1. amorphous Hf2Si2O5N2, reaction Si-O + H2O → Si-OH + H-O of one molecule with one Si-O bond, at one 1.59 Å bond picked as typical, with the attacked Si bonded to 3 O and 1 N, and the leaving O to 2 Si at an angle of 171° to the bond: transition-state theory on r2SCAN+rVV10 (remark: not checked against measurements; a learned potential made the glass; other bonds change too; the search is unsure in glasses with a metal; the highest of 2 saddles; rough, as the saddle's unstable mode wasn't resolved; the attacked bond doesn't fully break; a higher saddle may lie on the way; no tunnelling or back reaction) log10 of the rate in s⁻¹, normalized per bond, at the equilibrium gas loading for 1 bar and 400 °C -7.9, log10 of the rate in s⁻¹, normalized per bond, at the equilibrium gas loading for 1 bar and 900 °C 0.2